First-principles data

WC run on Ti2Nb2Co3Ru (Fmmm) (remark: doubtful: it includes the strain energy of another functional's geometry) finished: energy relative to the composition-weighted average of TiNbRu2 and TiNbCo2 in their P4/mmm forms = 5.193 meV/atom